Calculated properties

Sr2Sn2AsP (P4mm, #99) by DFT (r2SCAN) → room-temperature resistivity 53 μΩ-cm
LaRhGe2 (Cmcm, #63) by DFT (r2SCAN) → room-temperature resistivity 31 μΩ-cm
L12 HfAl3 (Pm-3m) by PBEsol+SOC → room-temperature resistivity 8 μΩ-cm; vs experiment: HfAl3 (I4/mmm): resistivity = 16.8 μΩ cm (293 K)
Sc2InS (R3m) by DFT (r2SCAN) → room-temperature resistivity 33 μΩ-cm
ZrTa2N (P4/nmm, #129) by PBEsol+SOC → room-temperature resistivity 32 μΩ-cm
Sr2Ni3CuSi2 (P3m1, #156) by DFT (r2SCAN) → room-temperature resistivity 11 μΩ-cm
Ta3B2 (P4/mbm, #127) by DFT (r2SCAN) → room-temperature resistivity 9 μΩ-cm
Sr2Pb3 (P4/mbm) by DFT (r2SCAN) → room-temperature resistivity 64 μΩ-cm
LaPt4In (F-43m, #216) by PBEsol+SOC → room-temperature resistivity 88 μΩ-cm
TbPtIn (P-62m) by DFT (r2SCAN) → room-temperature resistivity 49 μΩ-cm
BaMgAgGe2 (I-4m2, #119) by DFT (r2SCAN) → room-temperature resistivity 18 μΩ-cm
Heusler Cu2TiIn (Fm-3m) by DFT (r2SCAN) → room-temperature resistivity 18 μΩ-cm
Nb3Au2 (I4/mmm) by DFT (r2SCAN) → room-temperature resistivity 29 μΩ-cm
La2GaP (Cmcm, #63) by DFT (r2SCAN) → room-temperature resistivity 89 μΩ-cm
NiIrZn2 (P4/mmm, #123) by PBEsol+SOC → room-temperature resistivity 6 μΩ-cm
Ta2VSe2S4 (R3m, #160) by DFT-PBEsol → room-temperature resistivity 180 μΩ-cm
Zr2InN (R-3m) by DFT (r2SCAN) → room-temperature resistivity 31 μΩ-cm
TiTaB2 (Amm2, #38) by PBEsol+SOC → room-temperature resistivity 12 μΩ-cm
SrAuAl (P213) by DFT (r2SCAN) → room-temperature resistivity 32 μΩ-cm
Nb4CuSi (P4/mcc, #124) by DFT (r2SCAN) → room-temperature resistivity 73 μΩ-cm
Nb2W3Mo2 (R-3m, #166) by PBEsol+SOC → room-temperature resistivity 6 μΩ-cm
Nb2CS MAX phase (P63/mmc) by DFT (r2SCAN) → room-temperature resistivity 46 μΩ-cm
MnPd4Au3 (I4/mmm, #139) by DFT-PBEsol → room-temperature resistivity 4 μΩ-cm
YScIn6 (P4/mmm, #123) by DFT (r2SCAN) → room-temperature resistivity 15 μΩ-cm
Sc2NiAg (P4/mmm) by DFT (r2SCAN) → room-temperature resistivity 21 μΩ-cm
zirconium tin carbide MAX phase by DFT (r2SCAN) → room-temperature resistivity 17 μΩ-cm
TaW3 (Fm-3m, #225) by PBEsol+SOC → room-temperature resistivity 5 μΩ-cm
CrSi2-type HfSn2 by DFT (r2SCAN) → room-temperature resistivity 19 μΩ-cm
tetragonal tin monophosphide by PBEsol+SOC → room-temperature resistivity 8 μΩ-cm
B2 CaHg by PBEsol+SOC → room-temperature resistivity 18 μΩ-cm
MgPtZn2 (I4/mmm, #139) by PBEsol+SOC → room-temperature resistivity 8 μΩ-cm
YAu (Cmcm, #63) by PBEsol+SOC → room-temperature resistivity 32 μΩ-cm